the reaction Mo(CH2CHCH2)Cp(CO)2* + O* → Mo(CH2CHCH2)(CO)2* + cyclo[CH(O)CHCHCHCH]* on Mo(321) by harmonic transition-state theory on r2SCAN+rVV10//rev-vdW-DF2 (remark: the same calculation in rev-vdW-DF2 missed its lab check on barriers; the barrier may be far too high, as the path may not begin at the reactant's lowest pose; only an estimate, as no saddle converged) => log10 of the forward rate constant in s⁻¹ at 200 °C, per site at unit coverages -31.4, log10 of the forward rate constant in s⁻¹ at 300 °C, per site at unit coverages -23.4, log10 of the forward rate constant in s⁻¹ at 400 °C, per site at unit coverages -17.9, log10 k_b (s⁻¹ per site, unit coverages) at 300 °C -20.1